Crystal & System & Theory & Remark & ¹¹⁵In quadrupole coupling C_Q (eQV_zz/h) [MHz] \\
\hline
amorphous oxide with a metal composition of In:Ga:Zn = 5:1:3 & In atom (bonded to 5 O at 2.09 to 2.18 Å), sample 5, generated by quenching, no defect introduced & r2SCAN with semicore states & such values missed their lab check, which had only other elements; a learned potential made the glass & 266 \\